Calculated properties

## hexagonal GaFe₃Ta₂ (space group No. 194)
DFT-PBEsol results
bulk modulus K: 232 GPa

## orthorhombic Al₃PtTi₂ (space group No. 65)
EAM (force field) results
remark: doubtful: it relaxed to a cell whose proportions differ from the given one's by over 8%
bulk modulus K: 108 GPa